Simulation summary

| crystal | symmetry | case | method | remark | bulk modulus K [GPa] |
|---|---|---|---|---|---|
| HgAl4P4Te | R3m | - | MACE-MPA-0 (machine-learned potential) | - | 80 |
| MgHg<sub>5</sub>Se<sub>6</sub> | R3, #146 | - | MACE-MPA-0 (machine-learned potential) | - | 39 |
| RuPtAl<sub>2</sub> | P4/mmm, #123 | - | PET-OMat-S (machine-learned potential) | - | 193 |
| Fe<sub>2</sub>InSi | P4/mmm, #123 | - | r²SCAN | doubtful: it relaxed to a cell whose proportions differ from the given one's by over 8% | 130 |
| Mg<sub>4</sub>MnSTe<sub>4</sub> | I-4, #82 | - | PET-OMat-S (machine-learned potential) | - | 38 |
| Sc<sub>2</sub>Rh<sub>4</sub>Cu<sub>2</sub>B | I4/mmm, #139 | - | MACE-MPA-0 (machine-learned potential) | - | 164 |
| Cu<sub>3</sub>AgCd<sub>2</sub>Si<sub>2</sub>Se<sub>8</sub> | C2, #5 | - | PET-OMAD-S (machine-learned potential) | - | 63 |
| Mo<sub>7</sub>Ni | P2/m, #10 | - | EAM (force field) | - | 225 |
| Sr2LaNbO6 | C2/m | - | MACE-MPA-0 (machine-learned potential) | - | 121 |
| MnRuNi2Al4 | P4/mmm | - | PBEsol | - | 173 |
| Ba<sub>7</sub>Sb<sub>3</sub>N<sub>2</sub> | I4/mmm, #139 | - | PET-MAD-S 1.6 (machine-learned potential) | - | 37 |
| Hf<sub>2</sub>Zr<sub>2</sub>RuRh<sub>3</sub> | P1, #1 | - | MACE-MPA-0 (machine-learned potential) | - | 156 |
| FeCu<sub>3</sub> | I4/mmm, #139 | on the lattice of FeIr3 | r²SCAN | - | 64 |
| Sn<sub>5</sub>HgSe<sub>6</sub> | C2/m, #12 | - | MACE-MPA-0 (machine-learned potential) | - | 46 |
| MgAl<sub>2</sub>GeO<sub>6</sub> | R3, #146 | - | MACE-MPA-0 (machine-learned potential) | - | 199 |
| Mg<sub>3</sub>InN<sub>3</sub> | P6<sub>3</sub>/mmc, #194 | - | PBEsol | - | 93 |
| IrSeF | P3m1, #156 | on the lattice of IrSF | HSE06+D3 | - | 74 |
| IrSe2 | Pa-3 | - | LDA | - | 158 |
| SrLa<sub>2</sub>HfO<sub>6</sub> | R-3, #148 | - | HSE06 | - | 100 |
| LaCoPtSi<sub>2</sub> | P4/nmm, #129 | on the lattice of LaIrPtSi2 | r²SCAN | - | 111 |
| CuCo<sub>2</sub>Al<sub>3</sub> | I4/mmm, #139 | - | PET-OMat-S (machine-learned potential) | - | 152 |
| Ti3Mo5 | Imm2 | - | PBEsol | - | 204 |
| ordered Ba<sub>0.5</sub>Sr<sub>0.5</sub>Cl<sub>2</sub> | P4/mmm, #123 | - | LDA | - | 48 |
| MgYCu<sub>2</sub> | Fm-3m, #225 | - | r²SCAN | - | 75 |